Calculations on monoclinic Sc3AlO6 in Cm with DFT (PBE) yield a hole eff. mass (directional harmonic avg.) of 2.529 m0.